Within DFT (r2SCAN), C at an interstitial site of the Σ5 (310)[001] symmetrical tilt boundary in CsCl-structured NiAl (one solute atom per 0.78 nm²) (remark: not checked against measurements) is found to have a segregation energy from an interstitial site in bulk NiAl (negative if bound) (most stable site) of -2.00 eV. Within harmonic transition-state theory on r2SCAN+rVV10//rev-vdW-DF2, the reaction SiH2Cl2* → SiH2Cl* + Cl* on Si/Ti-terminated C54-TiSi2(131) (axes a < b < c) (remark: the same calculation in rev-vdW-DF2 missed its lab check on barriers; it probably has a faster way to split) is found to have a log10 of the forward rate constant in s⁻¹ (200 °C) of 7.9, a log10 of the forward rate constant in s⁻¹ (300 °C) of 8.8, a log10 of the forward rate constant in s⁻¹ (400 °C) of 9.4, a log10 of the backward rate constant in s⁻¹ (300 °C, per site at unit coverages) of -2.3 and a log10 of the reaction probability per collision from the gas (300 °C) of 0.0. Within PBE0-D3(BJ) on r2SCAN+rVV10 geometries, the reaction Al-O + H2O → Al-OH + H-O of one molecule with one Al-O bond in a-Al₂SiO₅ (at one 1.7 Å bond picked for a low transition state and for a low product, with the attacked Al bonded to 4 O, and the leaving O to 2 Al at an angle of 126° to the bond) (remark: barely checked against measurements; a learned potential made the glass; other bonds change too; probably about 0.2 eV too low, to judge by coupled cluster on molecules; the search is unsure in glasses with a metal; the attacked bond doesn't fully break) is found to have a transition-state energy (relative to the free gas and the empty glass) of -1.03 eV. Within hybrid DFT (HSE06), an O vacancy near the interface of orthorhombic Hf0.5Zr0.5O2(100) on amorphous SiO2 (3.0 Å into the amorphous SiO2 from interface 1, at a site bonded to 2 Si) (remark: one site in one model; this method missed its lab check) is found to have an effective correlation energy U (charge +1) of -0.94 eV. the OH⁻ + InH fragmentation channel in DEA to gaseous InH(OH) was studied in r2SCAN-D4//ωB97X-D3(BJ) (remark: not checked against measurements), where its thermochemical threshold energy at 0 K equals 0.95 eV. decomposition of adsorbed CH₃N(C)CH to adsorbed CH₃NC and adsorbed CH on the Ru(0001) surface was studied in rev-vdW-DF2, where its N-C distance in the transition state (breaking bond) equals 1.83 Å, its magnitude of the transition state's imaginary frequency (rigid slab) equals 484 cm-1, its net Bader charge on the adsorbate in the transition state equals -0.81 e and its zero-point correction to the forward barrier equals -0.09 eV. Within rev-vdW-DF2 with spin-orbit coupling, a 3-layer stack of WSi2N4 in AbBcBbA CaAbAaC AcCbCcA stacking (sites lettered from the bottom, anions in capitals) (remark: not checked against measurements) is found to have a mean electrostatic potential at layer 2's atoms minus layer 1's (from the bottom) of -130.8 mV and a mean electrostatic potential at layer 3's atoms minus layer 2's (from the bottom) of -4.1 mV. Within HSE06-D3(BJ)//r2SCAN+rVV10 with a CCSD(T) cluster correction, the etch step (*Si)3SiF + H(g) → (*Si)2SiHF + *Si• (H• breaking the Si-Si back bond) on Si(111) with one F on each top Si atom (1.15 nm² cell) (remark: this method missed its lab check on barriers; its electronic state is in doubt; semilocal DFT tends to lower or remove radicals' barriers; the saddle may be that of another motion) is found to have a reverse barrier of 0.85 eV.